Computed values

RPBE//r²SCAN+rVV10 gives the reaction O-Fe(iPr-amd)* + HCOOH → O-Fe(O2CH)* + HiPr-amd (co-reactant's ligand exchange; following O-H* + Fe(iPr-amd)2 → O-Fe(iPr-amd)* + HiPr-amd; the grafted Fe is bonded to one O and one OH of the surface; iPr-amd = N,N'-diisopropylacetamidinato) on hydroxylated (101) surface of α-cristobalite SiO$_2$, 4.9 OH nm⁻², all single silanols (in-plane supercell area 1.63 nm²) (remark: not checked against measurements) an adsorption energy before reaction (negative if bound) of -0.19 eV, a reaction energy (from the separated reactants to the separated products) of -0.68 eV, a reaction energy (from the separated reactants to the separated products, at the best site found) of -0.78 eV, a reaction energy (from the separated reactants to the adsorbed products, before desorption) of -0.60 eV and a desorption energy of the gaseous product of -0.08 eV.

RPBE//r²SCAN+rVV10 gives the etch step (*N)2Si(OH)2 + HF(g) → (*N)SiF(OH)2 + *NH (HF breaking the Si-N back bond; once the site has reacted with 1 H2O; the site also has a dative bond to *NH2) on (0001)-oriented β-Si$_3$N$_4$ covered by NH$_2$ and NH species at respective areal densities of 6.0 and 6.0 per nm² (A$_{cell}$ = 1.50 nm²) (remark: not checked against measurements) an adsorption energy before reaction (negative if bound) of -0.54 eV.

r²SCAN+rVV10 predicts that the etch step (*Si)2(*SiH)SiH + HCl(g) → (*Si)(*SiH)SiHCl + *SiH (HCl breaking the Si-Si back bond; doped with P; P in place of a subsurface Si, two bonds from the site) on (100) silicon with a 2×1 dimer reconstruction and every dimer atom singly H-terminated (A$_{cell}$ = 1.18 nm²) (remark: not checked against measurements; a state is metallic, and so sensitive to the k-mesh) has an adsorption energy before reaction (negative if bound) of -0.20 eV and a reaction energy (from the separated reactants to the product, at the best site found) of -0.21 eV.

rev-vdW-DF2//r²SCAN+rVV10 gives the etch step (*Ge)GeH2(OH) + H2O(g) → *GeH + GeH2(OH)2(g) (H2O breaking the last Ge-Ge back bond) on H-terminated Ge(111) (one H per surface Ge atom) (A$_{cell}$ = 1.25 nm²) (remark: not checked against measurements) an adsorption energy before reaction (negative if bound) of -0.31 eV, a reaction energy (from the separated reactants to the separated products) of 0.32 eV, a reaction energy (from the separated reactants to the adsorbed products, before desorption) of 0.15 eV and a desorption energy of the gaseous product of 0.17 eV.

rev-vdW-DF2//r²SCAN+rVV10 gives the ligand transfer O* + MoF6 → O-MoF5* + F*, which hands F to a top Mg atom (originally bonded to 5 O) on bare MgO(100) (1.41 nm² cell) (remark: not checked against measurements) an adsorption energy before reaction (negative if bound) of -1.87 eV.

RPBE//r²SCAN+rVV10 gives the reaction O-H* + SiH2(NEt2)2 → O-SiH2(NEt2)* + HNEt2 (first ligand exchange) on hydroxylated (111) surface of bixbyite-type In$_2$O$_3$, bearing 3.4 bridging OH groups per square nanometre (in-plane supercell area 1.78 nm²) (remark: not checked against measurements; a more strongly bound state lies off this path) an adsorption energy before reaction (negative if bound) of 0.95 eV.

r²SCAN+rVV10 gives the reaction AsH3(g) + CH3* → AsH2* + CH4(g) (exchange with a surface group; the molecule's H atom bonds to the surface group's C atom, and the rest of the molecule stays on the surface) at a surface In atom on otherwise clean InP(111)A 2×2 surface (H* on an P next to the site, 1.80 nm² cell) (remark: not checked against measurements) an adsorption energy before reaction (negative if bound) of -0.47 eV, a reaction energy (from the separated reactants to the separated products) of -1.16 eV, a reaction energy (from the separated reactants to the adsorbed products, before desorption) of -1.34 eV and a desorption energy of the gaseous product of 0.17 eV.

HSE06-D3(BJ)//r²SCAN+rVV10 gives the reaction O-H* + ZrCp(NMe2)3 → O-Zr(C5H5)(NMe2)2* + HNMe2 (first ligand exchange) on hydroxylated anatase TiO$_2$(001) (4.7 terminal OH nm⁻²) (in-plane supercell area 1.28 nm²) (remark: not checked against measurements; a more strongly bound state lies off this path; an electron probably moves on adsorption; charge probably enters the slab's conduction band, so it's sensitive to the k-mesh and method; its electronic state is in doubt; the surface has already gained unpaired spins) an adsorption energy before reaction (negative if bound) of -0.49 eV.

HSE06-D3(BJ)//r²SCAN+rVV10 with a CCSD(T) cluster correction predicts that the reaction SiH2(g) + CH3* → CH2(SiH3)* (insertion in a surface bond) at a surface Si atom on otherwise H-terminated 4H-SiC(11$\bar{2}$0) (with H bound to one C next to the site, in a cell of 1.07 nm²) (remark: not checked against measurements) has an adsorption energy before reaction (negative if bound) of -0.38 eV and a reaction energy (from the separated reactants to the product) of -2.63 eV.

r²SCAN+rVV10 predicts that the ligand transfer F* + AlCl3 → Cl* + AlFCl2, which hands Cl to the added Al atom (originally bonded to 5 F) on α-AlF$_3$(01$\bar{1}$2) plus one AlF$_3$ unit (1.92 nm² slab cell) (remark: not checked against measurements) has an adsorption energy before reaction (negative if bound) of -2.54 eV, a reaction energy (from the separated reactants to the separated products) of 0.08 eV, a reaction energy (from the separated reactants to the adsorbed products, before desorption) of -1.53 eV and a desorption energy of the gaseous product of 1.61 eV.

RPBE//r²SCAN+rVV10 predicts that the etch step *AlCl2 + HCl(g) → *AlCl2-Cl + H (on 1 Cl) (HCl splitting its H-Cl bond; once the site has reacted with 2 HCl) on bare (1$\bar{1}$02)-oriented α-Al$_2$O$_3$ surface (A$_{cell}$ = 1.22 nm²) (remark: not checked against measurements) has an adsorption energy before reaction (negative if bound) of -0.19 eV.

r²SCAN+rVV10 gives the reaction Ta(NMe2)5 → Ta(NMe2)4* + NMe2* (dissociative adsorption) on bare wurtzite ZnO(10-10) (1.34 nm² cell) (remark: not checked against measurements) an adsorption energy before reaction (negative if bound) of -2.50 eV and a reaction energy (from the separated reactants to the product) of -2.99 eV.

r²SCAN+rVV10 gives the reaction W(CO)6 → W(CO)5* + CO* (dissociative adsorption) on clean aluminum (111) surface (in-plane supercell area 1.10 nm²) (remark: not checked against measurements) an adsorption energy before reaction (negative if bound) of -0.36 eV, a reaction energy (from the separated reactants to the product) of -0.19 eV and a reaction energy (from the separated reactants to the product, at the best site found) of -0.62 eV.

RPBE//r²SCAN+rVV10 predicts that the ligand transfer F* + AlCl2(CH3) → Cl* + AlFCl(CH3), which hands Cl to a top Zr atom (originally bonded to 6 F) on ($\bar{1}$11) face of β-ZrF$_4$ (1.80 nm² slab cell) (remark: not checked against measurements) has an adsorption energy before reaction (negative if bound) of -0.09 eV, a reaction energy (from the separated reactants to the separated products) of 0.12 eV, a reaction energy (from the separated reactants to the adsorbed products, before desorption) of -0.23 eV and a desorption energy of the gaseous product of 0.35 eV.

r²SCAN+rVV10 predicts that the reaction N-AlMeCl* + H → N-AlMe* + HCl (ligand's removal by a hydrogen atom; following N-H* + AlMe2Cl → N-AlMeCl* + CH4; the grafted Al is bonded to one N and one NH2 of the surface) on AlN (10$\bar{1}$0) facet with one Al–NH$_2$ bond per top Al and one N–H bond per top N (A$_{cell}$ = 0.93 nm²) (remark: not checked against measurements) has an adsorption energy before reaction (negative if bound) of 0.02 eV, a reaction energy (from the separated reactants to the separated products) of 1.00 eV and a reaction energy (from the separated reactants to the adsorbed products, before desorption) of 1.28 eV.

RPBE//r²SCAN+rVV10 predicts that the reaction PH3(g) → PH2* + H* (dissociative adsorption; PH2 goes to the Ga atom and H to the As atom) at two bonded surface atoms (bare Ga and bare As) on bare GaAs(111)A-(2×2) (in-plane supercell area 1.66 nm²) (remark: not checked against measurements) has an adsorption energy before reaction (negative if bound) of -0.05 eV and a reaction energy (from the separated reactants to the product) of 0.20 eV.